Computed values

1. PZT 75/25 (space group Pm): r2SCAN with spin–orbit coupling spin splitting of the valence band 13 meV, valence-band spin-splitting coefficient α 0.28 eV Å, conduction-band spin splitting 16 meV, conduction band spin splitting parameter αc 0.35 eV Å
2. MnNi4Pt5 (space group Pmmm): r2SCAN mean Bader atomic volume of manganese 9.7 Å3, mean Bader atomic volume of nickel 10.0 Å3, mean Bader atomic volume of platinum 17.0 Å3
3. La3MnAlS7 (space group P63): r2SCAN S 3p orbital occupancy per atom 4.8, DOS-weighted average of E − E_VBM over occupied S 3p states -2.46 eV
4. ZrCoNiSn (space group F-43m): r2SCAN Co spin moment magnitude (with SOC) 1.50 Bohr magnetons
5. FeCr2Te4 (space group C2/m): r2SCAN iron electric field gradient (Vzz) 10.2 ×10²¹ V/m², iron electric field gradient (EFG) asymmetry parameter 0.73, chromium electric field gradient (Vzz) 0.42 ×10²¹ V/m², chromium electric field gradient (EFG) asymmetry parameter 0.63, magnitude of the Cr quadrupole coupling constant 1.51 MHz, highest-frequency Cr NQR line 0.804 MHz
6. Ba3P4 (space group Fdd2): r2SCAN+rVV10 enthalpy of formation -1.19 eV atom⁻¹
7. SrIr4In6 (space group I-42m): r2SCAN unscreened plasma energy of the conduction electrons 2.41 eV, smallest eigenvalue of the unscreened plasma frequency tensor 2.33 eV, energy of the lowest-lying plasmon 12.05 eV, solar-weighted absorptance of an optically thick sample 49 %, T_vis of a 10 nm film 36 %, width of the hyperbolic region 0.00 eV
8. C8H24Cl2CuN4O8 (space group P-1): r2SCAN+rVV10 shifted to the HSE06 gap refractive index at 589 nm in a direction 17° from the b axis 1.57, n (λ = 589 nm, E at 32° to a) 1.58, refractive index n for 589 nm light polarised at 44° to the c axis 1.62